Simulation summary

Task: estimate the PET-MAD corrected by r²SCAN+U, by classical dynamics result for La10Mg5Ga2Ge3O29 in P1.
Answer: O diffusion activation energy E_a (2% of O sites vacant, MD with a DFT-corrected MLIP) 0.57 eV, log10 O self-diffusivity (or upper limit) in MD simulations with a DFT-corrected force field at T = 1200 K and 2% O-site vacancy concentration -6.09 cm²/s and log₁₀ of the 1200 K O ionic conductivity σ (O vacancy fraction 2%, may be an upper limit) -0.51 log₁₀ of S/cm

Task: estimate the PET-OMat corrected by r²SCAN, by classical dynamics result for La2IrO6 in P21/c.
Answer: O diffusion activation energy E_a (2% of O sites vacant, MD with a DFT-corrected MLIP) 0.82 eV, log10 O self-diffusivity (or upper limit) in MD simulations with a DFT-corrected force field at T = 1200 K and 2% O-site vacancy concentration -8.09 cm²/s and log₁₀ of the 1200 K O ionic conductivity σ (O vacancy fraction 2%, may be an upper limit) -3.41 log₁₀ of S/cm